Computed values

Q: What does r2SCAN give for interstitial W in monoclinic HfO2 (P21/c) (net spin 1 μB at charge +3 and 0 μB at charge +2) (remark: the host also self-traps holes; such barriers missed their lab check, and real ones can be far lower)?
A: The classical hole trapping barrier from configuration-coordinate potential energy curves, defect charge +2 before capture is 0.75 eV and the non-radiative hole-capture barrier by Marcus theory, starting from charge state +2 is 0.79 eV.

Q: What does DD-r2SCAN give for a silicon vacancy adjacent to hydrogen at an interstitial site (V_{Si}–H_{i}) in 4H-SiC (at the h site of Si, total magnetic moment 2 μ_B for q = -1 and 1 μ_B for q = -2, metastable configuration for q = -2) (remark: the spin is unsure; from an extrapolated curve; such barriers missed their lab check, and real ones can be far lower)?
A: The classical electron-capture energy barrier from the crossing of the configuration-coordinate curves, initial charge -1 is 0.18 eV.

Q: What does HISS give for a gallium-for-aluminum substitution adjacent to hydrogen at an interstitial site (Ga_{Al}–H_{i}) in corundum (Al2O3) (total spin moment of 1 μB in the -2 charge state and 0 μB in the -3 charge state, with a metastable structure in the -2 charge state) (remark: it has rearranged away from the named sites; the pair isn't bound at some charges; such barriers missed their lab check, and real ones can be far lower)?
A: The classical electron-capture energy barrier from the crossing of the configuration-coordinate curves, initial charge -2 is 0.03 eV and the Marcus barrier for conduction-band electron capture by the -2 charge state is 0.03 eV.

Q: What does HSE06 give for an iron-for-titanium substitution (FeTi) in rutile (TiO2) (spin state with total moment 3 μB for defect charge +1 and 4 μB for defect charge 0) (remark: one charge is never the lowest (negative U); the spin is unsure; a lower electronic state was found; depends on the cell's size; the host also self-traps holes; such barriers missed their lab check, and real ones can be far lower)?
A: The classical hole trapping barrier from configuration-coordinate potential energy curves, defect charge 0 before capture is 0.12 eV.